r2SCAN run on orthorhombic ZnK2S2 (#72) finished: E_form = -1.27 eV atom⁻¹
r2SCAN run on Cd4SeS3 (R-3m) finished: E_form = -0.71 eV atom⁻¹
r2SCAN run on monoclinic Dy12Ge2Si10O41 (#12) finished: E_form = -3.37 eV atom⁻¹
r2SCAN+rVV10 run on tetragonal Mg2Li2Sb2H (#111), non-spin-polarized finished: E_form = -0.56 eV atom⁻¹
r2SCAN+rVV10 run on rhombohedral AlGaBe2SbAsTe2 (#160) finished: E_form = -0.38 eV atom⁻¹
r2SCAN run on ZrHg2 (P4/mmm) finished: E_form = 0.04 eV atom⁻¹
r2SCAN+D4 run on monoclinic NbBi6O8Cl7 (#11) finished: E_form = -1.67 eV atom⁻¹
r2SCAN run on orthorhombic BeZn2Se3 (#36) finished: E_form = -0.87 eV atom⁻¹
r2SCAN+rVV10 run on orthorhombic HfLi2Rb2Te4 (#21) finished: E_form = -1.18 eV atom⁻¹
r2SCAN+D4 run on monoclinic AuPtSe4 (#10) finished: E_form = -0.22 eV atom⁻¹
r2SCAN run on orthorhombic LuO2H (#62) finished: E_form = -2.82 eV atom⁻¹
r2SCAN run on PrPtGa2 (Cmcm) finished: E_form = -0.95 eV atom⁻¹
r2SCAN run on C15 Pt2Ca (#227) finished: E_form = -1.02 eV atom⁻¹
HSE06 run on orthorhombic TaLiO3 (#62) finished: E_form = -2.69 eV atom⁻¹; vs lab value: TaLiO3 (hexagonal, R3c): formation enthalpy = -1419.2 kJ/mol (298 K)
r2SCAN+rVV10 run on rhombohedral Ga3Al2O10As (#148) finished: E_form = -2.29 eV atom⁻¹
r2SCAN run on rhombohedral Ta2Ti2LiN5 (#166) finished: E_form = -1.48 eV atom⁻¹
r2SCAN+rVV10 run on hexagonal Hf3Sc6Na2N6 (#194) finished: E_form = -1.53 eV atom⁻¹
r2SCAN run on SrZnO2 (Pnma) finished: E_form = -2.33 eV atom⁻¹
r2SCAN+rVV10 run on tetragonal AlIn2AgSb2Te2 (#115) finished: E_form = -0.26 eV atom⁻¹
r2SCAN+rVV10 run on rhombohedral Sc36NaAs32Te8 (#166) finished: E_form = -1.53 eV atom⁻¹
r2SCAN run on rhombohedral Al4Mg19Ba6 (#160) finished: E_form = -0.13 eV atom⁻¹
r2SCAN+rVV10 run on triclinic Hf16NiBe15HgRb2Te16 (#1) finished: E_form = -0.66 eV atom⁻¹
r2SCAN run on rhombohedral Ti13C12 (#148) finished: E_form = -0.98 eV atom⁻¹
HSE06 run on hexagonal TaAlBa2O6 (#186) finished: E_form = -3.10 eV atom⁻¹
r2SCAN+rVV10 run on trigonal Ba4Rb2O5 (#164) finished: E_form = -2.34 eV atom⁻¹
r2SCAN run on ThCo4B (P6/mmm) finished: E_form = -0.21 eV atom⁻¹
r2SCAN run on monoclinic Fe3As2 (#12) finished: E_form = -0.03 eV atom⁻¹
HSE06 run on Zr25O30SeS19 (I4) finished: E_form = -2.84 eV atom⁻¹
r2SCAN run on orthorhombic Al13Ti7 (#47) finished: E_form = -0.43 eV atom⁻¹
r2SCAN run on tetragonal ZnAs2O4 (#135) finished: E_form = -1.38 eV atom⁻¹
r2SCAN run on rhombohedral Ga4Nb9C8 (#166) finished: E_form = -0.54 eV atom⁻¹
r2SCAN run on trigonal Ni5As4Te2 (#164) finished: E_form = -0.27 eV atom⁻¹